## InIrTiMg (space group P4mm, No. 99)
r2SCAN results
perceptual lightness L*: 78
a* value: 1
CIE b*: -2
chroma C*: 2

## AuCaAs (space group P63/mmc, No. 194)
r2SCAN results
perceptual lightness L*: 75
a* value: -1
CIE b*: 5
chroma C*: 5

## InNi4Sc5 (space group P4/mmm, No. 123)
r2SCAN results
perceptual lightness L*: 67
a* value: 0.00
CIE b*: -2
chroma C*: 2

## Ca2Ir3CuSi4 (space group P-4m2)
r2SCAN results
perceptual lightness L*: 83
a* value: 4
CIE b*: 18
chroma C*: 18

## Al5Cu4La2 (space group Fmmm, No. 69)
r2SCAN results
perceptual lightness L*: 81
a* value: -2
CIE b*: 1
chroma C*: 2

## La4CoInBi (space group Cmcm)
r2SCAN results
perceptual lightness L*: 73
a* value: 1
CIE b*: 5
chroma C*: 5

## Sr3Zn2In2 (space group C2/m)
r2SCAN results
perceptual lightness L*: 81
a* value: 3
CIE b*: 9
chroma C*: 10

## PtCa6Ba2 (space group Fm-3m, No. 225)
r2SCAN results
perceptual lightness L*: 82
a* value: -8
CIE b*: 11
chroma C*: 13

## UCsSeS (space group R3m, No. 160)
r2SCAN+rVV10 results
perceptual lightness L*: 42
a* value: 1
CIE b*: -9
chroma C*: 9

## AgPt2Y2 (space group P4/mbm, No. 127)
r2SCAN results
perceptual lightness L*: 73
a* value: 5
CIE b*: -1
chroma C*: 5

## SrNi3Zn9 (space group C2/m)
r2SCAN results
perceptual lightness L*: 82
a* value: 0.00
CIE b*: -1
chroma C*: 1

## Sc3Ni2Ga3 (space group P-62m)
r2SCAN results
perceptual lightness L*: 78
a* value: 4
CIE b*: 3
chroma C*: 5